Computed values

When the reaction Ru(chd)(CO)3* → Ru(chd)(CO)2* + CO* on Ru(10-15) precovered with 5.9 NH per nm² (1.69 nm² cell, chd: 1,3-cyclohexadiene) is calculated with harmonic transition-state theory on rev-vdW-DF2 (remark: this method missed its lab check on clean surfaces' barriers; the layer rearranges into a higher form than its reference, and a lower one may exist; an adsorbed state may be short-lived; the search may have missed a lower arrangement of the layer; may be too fast, as any rise to the separated fragments isn't counted), the log10 k$_{fwd}$ (s⁻¹) at 200 °C is 11.4, the log10 k$_{fwd}$ (s⁻¹) at 300 °C is 11.8 and the log10 k$_{fwd}$ (s⁻¹) at 400 °C is 12.0. We ran harmonic transition-state theory on rev-vdW-DF2 on the reaction MoCp2Cl2* + Zn* → MoCp2Cl* + ZnCl* on Mo(110) (remark: this method missed its lab check on barriers; the barrier may be far too high, as the path may not begin at the reactant's lowest pose; DFT didn't follow the whole path) and found that its log10 of the forward rate constant in s⁻¹ at 200 °C, per site at unit coverages is -5.4, its log10 of the forward rate constant in s⁻¹ at 300 °C, per site at unit coverages is -2.1 and its log10 of the forward rate constant in s⁻¹ at 400 °C, per site at unit coverages is 0.1. When the reaction SiHI2* → SiI2* + H* on Sc/Si-terminated ScSi(010) (axes c < a < b) is calculated with harmonic transition-state theory on RPBE//rev-vdW-DF2 (remark: only an estimate, as no saddle converged; a reactant or product has no intact minimum; further bonds break past the saddle), the log10 k$_{fwd}$ (s⁻¹) at 200 °C is 9.9, the log10 k$_{fwd}$ (s⁻¹) at 300 °C is 10.5 and the log10 k$_{fwd}$ (s⁻¹) at 400 °C is 11.0. We ran harmonic transition-state theory on r2SCAN+rVV10//rev-vdW-DF2 on the reaction cyclo[CCHCH2CH2CHCHCHCH]* → cyclo[CCHCH2CHCHCHCHCH]* + H* on Al/Cu-terminated θ-CuAl2(101) (remark: the same calculation in rev-vdW-DF2 missed its lab check on barriers; the barrier may be too low, as DFT didn't follow the whole path) and found that its log10 k$_{fwd}$ (s⁻¹) at 200 °C is 0.7, its log10 k$_{fwd}$ (s⁻¹) at 300 °C is 2.9, its log10 k$_{fwd}$ (s⁻¹) at 400 °C is 4.5 and its log10 of the reverse rate constant in s⁻¹ at 300 °C, per site at unit coverages is 2.1. When the elementary step cyclo[CH$_2$CH$_2$CH$_2$CH$_2$CH$_2$CH$_2$]* → cyclo[CH$_2$CH$_2$CH$_2$CH$_2$CH$_2$CH]* + H* on the Ir(100) surface is calculated with harmonic transition-state theory on RPBE//rev-vdW-DF2 (remark: the reactant is unbound in this method, so this means little), the log10 k$_{fwd}$ (s⁻¹) at 200 °C is 7.4, the log10 k$_{fwd}$ (s⁻¹) at 300 °C is 8.3 and the log10 k$_{fwd}$ (s⁻¹) at 400 °C is 8.9. We ran harmonic transition-state theory on r2SCAN+rVV10//rev-vdW-DF2 on the Rh(111) surface step N$_2$O(a) → N$_2$(a) + O(a) (1.9 MeCp/nm² preadsorbed) (cell cross-section 1.57 nm^2) (remark: the same calculation in rev-vdW-DF2 missed its lab check on clean surfaces' barriers; the slab's lower magnetic state isn't used) and found that its log10 k$_{fwd}$ (s⁻¹) at 200 °C is 11.8, its log10 k$_{fwd}$ (s⁻¹) at 300 °C is 12.1, its log10 k$_{fwd}$ (s⁻¹) at 400 °C is 12.3, its log10 of the reverse rate constant in s⁻¹ at 300 °C, per site at unit coverages is -9.6 and its log10 of the unblocked reaction probability per gas-surface encounter at 300 °C (no blocking by the layer) is 0.0. When the reaction Ta(CH3)2* → Ta(CH2)(CH3)* + H* on N-terminated ε-TaN(10-11) is calculated with harmonic transition-state theory on optB88-vdW//rev-vdW-DF2 (remark: the same calculation in rev-vdW-DF2 missed its lab check on barriers), the log10 k$_{fwd}$ (s⁻¹) at 200 °C is 9.4, the log10 k$_{fwd}$ (s⁻¹) at 300 °C is 10.1, the log10 k$_{fwd}$ (s⁻¹) at 400 °C is 10.6 and the log10 of the reverse rate constant in s⁻¹ at 300 °C, per site at unit coverages is 4.2. We ran harmonic transition-state theory on RPBE//rev-vdW-DF2 on the Ta(CH$_3$)$_3$Cl$_2$* → Ta(CH$_2$)(CH$_3$)$_2$Cl$_2$* + H* elementary reaction on Al-terminated Al$_3$Ta ((110) facet) with an H precoverage of 17.2 per nm² (cell cross-section 1.4 nm^2) (remark: the surface itself rearranges; the layer rearranges into a higher form than its reference, and a lower one may exist; the search may have missed a lower arrangement of the layer; may include a further rebuilding of the surface; a lower path may have been missed; may be too fast, as any rise to the separated fragments isn't counted; the reactant is unbound in this method, so this means little) and found that its log10 k$_{fwd}$ (s⁻¹) at 200 °C is -5.8, its log10 k$_{fwd}$ (s⁻¹) at 300 °C is -2.8 and its log10 k$_{fwd}$ (s⁻¹) at 400 °C is -0.7. We ran harmonic transition-state theory on r2SCAN+rVV10//rev-vdW-DF2 on the reaction NiCp(NO)* → Ni(Cp)* + NO* on Ni/Si-terminated NiSi(111) precovered with 5.2 Cl per nm² (cell cross-section 1.16 nm^2) (remark: the same calculation in rev-vdW-DF2 missed its lab check on clean surfaces' barriers; the layer rearranges into a higher form than its reference, and a lower one may exist; the search may have missed a lower arrangement of the layer; may be too fast, as any rise to the separated fragments isn't counted) and found that its log10 k$_{fwd}$ (s⁻¹) at 200 °C is 7.1, its log10 k$_{fwd}$ (s⁻¹) at 300 °C is 8.0, its log10 k$_{fwd}$ (s⁻¹) at 400 °C is 8.7 and its log10 of the unblocked reaction probability per gas-surface encounter at 300 °C (no blocking by the layer) is 0.0. When *Al(CH$_3$)Cl$_2$ → *Al(CH$_3$)Cl + *Cl on Ni$_2$Al$_3$(10$\bar{1}$1) (Al-terminated) is calculated with harmonic transition-state theory on optB88-vdW//rev-vdW-DF2 (remark: the same calculation in rev-vdW-DF2 missed its lab check on barriers), the log10 k$_{fwd}$ (s⁻¹) at 200 °C is 9.1, the log10 k$_{fwd}$ (s⁻¹) at 300 °C is 9.8, the log10 k$_{fwd}$ (s⁻¹) at 400 °C is 10.3, the log10 of the reverse rate constant in s⁻¹ at 300 °C, per site at unit coverages is 11.3 and the log10 of the reaction probability per gas-surface collision at 300 °C is 0.0. We ran harmonic transition-state theory on optB88-vdW//rev-vdW-DF2 on the reaction CH3* → CH2* + H* on Al/Sc-terminated Al3Sc(111) precovered with 8.6 CH3 per nm² (1.16 nm² cell) (remark: the same calculation in rev-vdW-DF2 missed its lab check on clean surfaces' barriers) and found that its log10 k$_{fwd}$ (s⁻¹) at 200 °C is 2.6, its log10 k$_{fwd}$ (s⁻¹) at 300 °C is 4.4, its log10 k$_{fwd}$ (s⁻¹) at 400 °C is 5.7 and its log10 of the reverse rate constant in s⁻¹ at 300 °C, per site at unit coverages is 1.6. When the SiCl$_4$* → SiCl$_3$* + Cl* elementary reaction on Si-terminated TaSi$_2$ ((10$\bar{1}$2) facet) with an Cl precoverage of 7.9 per nm² (cell cross-section 1.53 nm^2) is calculated with harmonic transition-state theory on rev-vdW-DF2 (remark: this method missed its lab check on clean surfaces' barriers; the surface itself rearranges; the layer rearranges into a lower form than its reference; the layer has a lower arrangement that the search missed; the barrier may be too high, as the path starts above the reactants' lowest state; counts from the reactant's rearranged layer; the top may be too high, as its layer is in a higher form than the reactant's; may include a further rebuilding of the surface; DFT didn't follow the whole path; may be too fast, as any rise to the separated fragments isn't counted), the log10 k$_{fwd}$ (s⁻¹) at 200 °C is -11.1, the log10 k$_{fwd}$ (s⁻¹) at 300 °C is -7.1 and the log10 k$_{fwd}$ (s⁻¹) at 400 °C is -4.3. When the reaction CH$_4$* → CH$_3$* + H* on Al/Ir-terminated IrAl(110) precovered with 7.8 CH$_3$ per nm² (cell cross-section 1.02 nm^2) is calculated with harmonic transition-state theory on rev-vdW-DF2 (remark: this method missed its lab check on clean surfaces' barriers; the barrier may be too high, as the path starts above the reactants' lowest state), the log10 k$_{fwd}$ (s⁻¹) at 200 °C is -9.6, the log10 k$_{fwd}$ (s⁻¹) at 300 °C is -6.3, the log10 k$_{fwd}$ (s⁻¹) at 400 °C is -4.0, the log10 of the reverse rate constant in s⁻¹ at 300 °C, per site at unit coverages is 8.1 and the log10 of the unblocked reaction probability per gas-surface encounter at 300 °C (no blocking by the layer) is -17.9. We ran harmonic transition-state theory on rev-vdW-DF2 on the reaction Al(CH$_3$CH(CH$_2$)CH$_3$)3Cl* → Al(CH$_3$CH(CH$_2$)CH$_3$)3* + Cl* on Al-terminated D023-ZrAl$_3$(110) (remark: this method missed its lab check on barriers; a reactant or product has no intact minimum) and found that its log10 k$_{fwd}$ (s⁻¹) at 200 °C is 8.8, its log10 k$_{fwd}$ (s⁻¹) at 300 °C is 9.5 and its log10 k$_{fwd}$ (s⁻¹) at 400 °C is 10.1. When the reaction AlH3(N(CH3)3)* → AlH3* + N(CH3)3* on Al-terminated RuAl(100) precovered with 5.6 Cl per nm² (cell cross-section 1.07 nm^2) is calculated with harmonic transition-state theory on optB88-vdW//rev-vdW-DF2 (remark: the same calculation in rev-vdW-DF2 missed its lab check on clean surfaces' barriers; the search may have missed a lower arrangement of the layer; no saddle, and the path may rise further; may be too fast, as any rise to the separated fragments isn't counted), the log10 k$_{fwd}$ (s⁻¹) at 200 °C is 0.0, the log10 k$_{fwd}$ (s⁻¹) at 300 °C is 2.5, the log10 k$_{fwd}$ (s⁻¹) at 400 °C is 4.3 and the log10 of the unblocked reaction probability per gas-surface encounter at 300 °C (no blocking by the layer) is 0.0. When the decomposition of surface-bound Al(C$_2$H$_5$)$_3$Cl to surface-bound Al(C$_2$H$_5$)$_2$Cl and C$_2$H$_5$ on aluminum-terminated NiAl(100) is calculated with harmonic transition-state theory on r2SCAN+rVV10//rev-vdW-DF2 (remark: the same calculation in rev-vdW-DF2 missed its lab check on barriers), the log10 k$_{fwd}$ (s⁻¹) at 200 °C is 8.1, the log10 k$_{fwd}$ (s⁻¹) at 300 °C is 8.9, the log10 k$_{fwd}$ (s⁻¹) at 400 °C is 9.5 and the log10 of the reverse rate constant in s⁻¹ at 300 °C, per site at unit coverages is 0.4. When the reaction Ir(cyclo[CCHCHCHCH])(C2H4)2* → Ir(C2H4)2* + cyclo[CCHCHCHCH]* on Si-terminated IrSi(011) (axes b < a < c) is calculated with harmonic transition-state theory on rev-vdW-DF2 (remark: this method missed its lab check on barriers; an adsorbate's ring lies on the surface, and has nearly left its metal), the log10 k$_{fwd}$ (s⁻¹) at 200 °C is 3.1, the log10 k$_{fwd}$ (s⁻¹) at 300 °C is 4.9 and the log10 k$_{fwd}$ (s⁻¹) at 400 °C is 6.1. We ran harmonic transition-state theory on r2SCAN+rVV10//rev-vdW-DF2 on the reaction AlH3(N(CH3)3)* → AlH2(N(CH3)3)* + H* on Al/Rh-terminated RhAl(110) precovered with 3.0 PF3 per nm² (1.01 nm² cell) (remark: the same calculation in rev-vdW-DF2 missed its lab check on clean surfaces' barriers; may be too fast, as any rise to the separated fragments isn't counted) and found that its log10 k$_{fwd}$ (s⁻¹) at 200 °C is 12.9, its log10 k$_{fwd}$ (s⁻¹) at 300 °C is 12.9, its log10 k$_{fwd}$ (s⁻¹) at 400 °C is 13.0 and its log10 of the unblocked reaction probability per gas-surface encounter at 300 °C (no blocking by the layer) is 0.0. We ran harmonic transition-state theory on r2SCAN+rVV10//rev-vdW-DF2 on the reaction Mo(CO)6* → Mo(CO)5* + CO* on Mo/N-terminated β-Mo2N(001) (remark: the same calculation in rev-vdW-DF2 missed its lab check on barriers; only an estimate, as no saddle converged) and found that its log10 k$_{fwd}$ (s⁻¹) at 200 °C is 8.7, its log10 k$_{fwd}$ (s⁻¹) at 300 °C is 9.4, its log10 k$_{fwd}$ (s⁻¹) at 400 °C is 10.0, its log10 of the reverse rate constant in s⁻¹ at 300 °C, per site at unit coverages is -4.7 and its log10 of the reaction probability per gas-surface collision at 300 °C is 0.0. We ran harmonic transition-state theory on RPBE//rev-vdW-DF2 on Al(CH$_3$)ClI(ads) → AlClI(ads) + CH$_3$(ads) on η2-phase CuAl(001), Al/Cu-terminated, Miller indices referred to axes b < c < a (remark: no saddle was found on the path) and found that its log10 k$_{fwd}$ (s⁻¹) at 200 °C is 7.4, its log10 k$_{fwd}$ (s⁻¹) at 300 °C is 8.6, its log10 k$_{fwd}$ (s⁻¹) at 400 °C is 9.4, its log10 of the reverse rate constant in s⁻¹ at 300 °C, per site at unit coverages is 11.1 and its log10 of the reaction probability per gas-surface collision at 300 °C is 0.0. We ran harmonic transition-state theory on rev-vdW-DF2 on the dissociation of adsorbed SiCl$_2$F into adsorbed SiClF and Cl on Mo/Si-terminated tetragonal MoSi$_2$(110) (remark: this method missed its lab check on barriers) and found that its log10 k$_{fwd}$ (s⁻¹) at 200 °C is 12.5, its log10 k$_{fwd}$ (s⁻¹) at 300 °C is 12.6, its log10 k$_{fwd}$ (s⁻¹) at 400 °C is 12.7 and its log10 of the reverse rate constant in s⁻¹ at 300 °C, per site at unit coverages is 11.5. When the elementary step SiBr$_3$CH$_3$* → SiBr$_2$CH$_3$* + Br* on the Si-terminated ZrSi$_2$(021) surface, axes c < a < b is calculated with harmonic transition-state theory on rev-vdW-DF2 (remark: this method missed its lab check on barriers; the saddle is mainly another motion than the bond's breaking), the log10 k$_{fwd}$ (s⁻¹) at 200 °C is 10.4, the log10 k$_{fwd}$ (s⁻¹) at 300 °C is 10.7, the log10 k$_{fwd}$ (s⁻¹) at 400 °C is 10.9, the log10 of the reverse rate constant in s⁻¹ at 300 °C, per site at unit coverages is -4.3 and the log10 of the reaction probability per gas-surface collision at 300 °C is -2.1. We ran harmonic transition-state theory on RPBE//rev-vdW-DF2 on the reaction Si2H6* + Cl* → SiH3SiH2* + HCl* on Si-terminated PtSi(011) (axes b < a < c) precovered with 6.3 Cl per nm² (cell cross-section 1.58 nm^2) (remark: the layer rearranges into a higher form than its reference, and a lower one may exist; the barrier may be too high, as the path starts above the reactants' lowest state; the surface itself rearranges) and found that its log10 of the forward rate constant in s⁻¹ at 200 °C, per site at unit coverages is -10.6, its log10 of the forward rate constant in s⁻¹ at 300 °C, per site at unit coverages is -6.7 and its log10 of the forward rate constant in s⁻¹ at 400 °C, per site at unit coverages is -3.9. We ran harmonic transition-state theory on RPBE//rev-vdW-DF2 on the surface reaction HN(CH$_3$)$_2$_ads → N(CH$_3$)$_2$_ads + H_ads on single-crystal Pt(111) and found that its log10 k$_{fwd}$ (s⁻¹) at 200 °C is 2.0, its log10 k$_{fwd}$ (s⁻¹) at 300 °C is 4.0, its log10 k$_{fwd}$ (s⁻¹) at 400 °C is 5.5, its log10 of the reverse rate constant in s⁻¹ at 300 °C, per site at unit coverages is 10.4 and its log10 of the reaction probability per gas-surface collision at 300 °C is -9.7.